formula, symmetry, system, theory, remark, result
trigonal palladium thiophosphate (Pd3P2S8), "P-3m1, trigonal", -3% uniaxial strain along [1-100], PBE+D3(BJ), -, static dielectric constant 8.3
CoAg2Cu, Pmm2, -, PBEsol, -, average volume per atom 13.9 Å3/atom
trigonal ZnNiSb2, "P-3m1, trigonal", -, PBEsol, -, electronic DOS in a window of about ±0.2 eV centered on the Fermi energy 0.411 states/eV per atom; mean Fermi velocity ⟨vF⟩ 5.839 10⁵ m/s
tetragonal HfNbZrTiO8, "I-4, tetragonal", -, SevenNet-l3i5 (machine-learned potential), -, average volume per atom 11.3 Å3/atom
hexagonal Ta4C3Si, "P6_3/mmc, hexagonal", -, PET-MAD-S 1.6 (machine-learned potential), -, isotropic shear modulus μ (Hill approximation) 110.6 GPa; modulus of elasticity (Hill average) 283.8 GPa; elastic modulus C11 309.9 GPa; elastic modulus C12 135.9 GPa; elastic modulus C13 183.0 GPa; elastic modulus C33 354.3 GPa
monoclinic Ge2SiN4, "Cc, monoclinic", -, r2SCAN, without LO-TO splitting, highest-frequency Γ mode without LO–TO splitting 906 1/cm
tetragonal TbNi4C4, "P4_2/nmc, tetragonal", -, PBE, -, average volume per atom 9.6 Å3/atom
tetragonal GeGa2Te4, "I-4m2, tetragonal", -, PET-MAD-S 1.6 (machine-learned potential), -, average volume per atom 27.8 Å3/atom
orthorhombic Pb2BiNbO6, "Pmm2, orthorhombic", -, rev-vdW-DF2, -, minimum optical phonon frequency ω_min at the Γ point (imaginary modes negative) -129.1 1/cm
cubic tin ditelluride (SnTe2), "Fd-3m, cubic", -, r2SCAN, -, average volume per atom 33.7 Å3/atom
ordered Sn0.5Ge0.5Se, -, "isolated sheet, +1% uniaxial strain along a shortest lattice vector", HSE06, doubtful, electron affinity χ 3.53 eV
cubic elemental antimony (Sb), "Pm-3m, cubic", -, PBE+SOC, -, mean Fermi velocity ⟨vF⟩ 15.16 10⁵ m/s